First-principles data

formula	system	theory	remark	d_⊥ between lower Al and upper RhAl [Å]	shortest Al-Al distance (between the lower Al and the upper RhAl) [Å]	nearest-neighbour Al–Rh distance from the lower Al to the upper RhAl [Å]
Al(111) (fcc)/RhAl(110) (CsCl-type) contact	ordered bottom → top, 13:7 lateral supercell, strained ≤1.3%, close-packed directions in parallel	r²SCAN	an idealized interface	2.23	2.71	2.52